formula  symmetry  system  functional  calculated band gap [eV]  experimental value
Ti2WTa3C6  P-3m1  +0.5% uniaxial strain along [11-20]  HSE06  0.00  -
SiO2  P21/c  -  HSE06  7.44  SiO2 (phase not stated): band gap = 9.0 eV (300 K)
Ru2Cr  C2/m  -1.2% biaxial strain in the (001) plane  BLYP  0.00  -
CdKFBrCl  P1  -  HSE06  4.79  -